{"formula": "short-circuited TaN(111)/Hf0.5Zr0.5O2(001)/TaN(111) capacitor with a polar Pca2_1 film and Ta-terminated electrodes", "case": "8 cation planes thick, ordered alloy, rock-salt TaN strained to fit the film, abrupt single-domain model, polarization counted from cubic fluorite, polarized from bottom to top, with one O vacancy in the outermost layer at the top interface, one per 79 Å², neutral cell", "xc": "PBEsol on r²SCAN+rVV10 geometries", "remark": "not checked against measurements; an electrode reconstructed", "energy of vacancy formation (uncorrected, O2 reservoir at 0 K) [eV]": 4.31}
{"formula": "FE Hf0.5Zr0.5O2(111) (Pca2_1) between (111)-oriented platinum plates with no voltage across them", "case": "6 cation planes thick, ordered alloy, fcc Pt strained to fit the film, abrupt single-domain model, polarization counted from cubic fluorite, polarized from bottom to top, with one O vacancy in the outermost layer at the bottom interface, one per 45 Å², neutral cell", "xc": "LDA on r²SCAN+rVV10 geometries", "remark": "not checked against measurements; an electrode reconstructed", "energy of vacancy formation (uncorrected, O2 reservoir at 0 K) [eV]": 2.69}
{"formula": "short-circuited Ru(0001)/Hf0.5Zr0.5O2(111)/Ru(0001) capacitor with a polar Pca2_1 film", "case": "6 cation planes thick, ordered alloy, hcp Ru strained to fit the film, abrupt single-domain model, polarization counted from cubic fluorite, polarized from bottom to top, with one O vacancy just under cation plane 6 from the bottom (by its place in the cubic fluorite), on a site that is threefold in the bulk, one per 45 Å², neutral cell", "xc": "PBEsol on r²SCAN+rVV10 geometries", "remark": "not checked against measurements", "energy of vacancy formation (uncorrected, O2 reservoir at 0 K) [eV]": 4.66}
{"formula": "short-circuited Mo(110)/Hf0.5Zr0.5O2(001)/Mo(110) capacitor with a polar Pca2_1 film", "case": "8 cation planes thick, ordered alloy, bcc Mo strained to fit the film, abrupt single-domain model, polarization counted from cubic fluorite, polarized from bottom to top, with one O vacancy between cation planes 6 and 7 from the bottom, on a site that is fourfold in the bulk, one per 79 Å², neutral cell", "xc": "LDA on r²SCAN+rVV10 geometries", "remark": "not checked against measurements", "energy of vacancy formation (uncorrected, O2 reservoir at 0 K) [eV]": 6.26}
{"formula": "short-circuited IrO2(100)/Hf0.5Zr0.5O2(001)/IrO2(100) capacitor with a polar Pca2_1 film and O-terminated electrodes", "case": "8 cation planes thick, ordered alloy, rutile IrO2 strained to fit the film, abrupt single-domain model, polarization counted from cubic fluorite, polarized from bottom to top, with one O vacancy in the outermost layer at the top interface, one per 79 Å², neutral cell", "xc": "PBEsol with a finer k-mesh on r²SCAN+rVV10 geometries", "remark": "not checked against measurements; the film became distorted at an interface", "energy of vacancy formation (uncorrected, O2 reservoir at 0 K) [eV]": 3.05}
{"formula": "short-circuited Ru(0001)/ZrO2(111)/Ru(0001) capacitor with a polar Pca2_1 film", "case": "6 cation planes thick, hcp Ru strained to fit the film, abrupt single-domain model, polarization counted from cubic fluorite, polarized from bottom to top, with one O vacancy in the outermost layer at the top interface, one per 46 Å², neutral cell", "xc": "PBEsol with a finer k-mesh on r²SCAN+rVV10 geometries", "remark": "not checked against measurements", "energy of vacancy formation (uncorrected, O2 reservoir at 0 K) [eV]": 3.75}
{"formula": "short-circuited TiN(111)/Hf0.5Zr0.5O2(001)/TiN(111) capacitor with a polar Pca2_1 film and Ti-terminated electrodes", "case": "8 cation planes thick, ordered alloy, rock-salt TiN strained to fit the film, abrupt single-domain model, polarization counted from cubic fluorite, polarized from bottom to top, with one O vacancy between cation planes 3 and 4 from the bottom, on a site that is threefold in the bulk, one per 79 Å², neutral cell", "xc": "spin-polarized r²SCAN+rVV10 on geometries relaxed without spin", "remark": "not checked against measurements; the film became distorted at an interface", "energy of vacancy formation (uncorrected, O2 reservoir at 0 K) [eV]": 6.77}
{"formula": "a shorted capacitor of polar (Pca21) Hf0.5Zr0.5O2 (111) between Rh(111) electrodes", "case": "6 cation planes thick, ordered alloy, fcc Rh strained to fit the film, abrupt single-domain model, polarization counted from cubic fluorite, polarized from bottom to top, with one O vacancy just under cation plane 6 from the bottom (by its place in the cubic fluorite), on a site that is threefold in the bulk, one per 45 Å², neutral cell", "xc": "RPBE on r²SCAN+rVV10 geometries", "remark": "not checked against measurements", "energy of vacancy formation (uncorrected, O2 reservoir at 0 K) [eV]": 4.09}